Computed values

Cu1 Fe1 Ni1 Pt1 [#119] was studied in PBEsol+SOC, where its calculated energy band gap equals 0.00 eV. Within DFT-r2SCAN, C1 Ga1 Hf2 [#160] is found to have a formation energy from the elements of -0.84 eV per atom. Within rMS-RPBEl, TaSi2 [I4/mmm] is found to have a DOS within ~0.4 eV of E_F of 0.277 states/eV per atom. As2 Eu4 O1 [#139] was studied in HSE12s, where its magnetic moment per atom equals 4.00 μ_B/atom. BaHOCl [P63mc] was studied in PBEsol+D3(BJ) (remark: doubtful), where its hole effective mass (harmonic mean over directions) equals 3.859 m_e. Within DFT-r2SCAN, Rh1 W1 [#51] is found to have a formation energy from the elements of -0.14 eV per atom. HfRu2Cu [P4/mmm] was studied in WC, where its calculated energy band gap equals 0.00 eV. Within DFT-HSE06, Ag1 Co1 Cu1 Sn1 [#47] is found to have a DOS within ~0.4 eV of E_F of 0.400 states/eV per atom.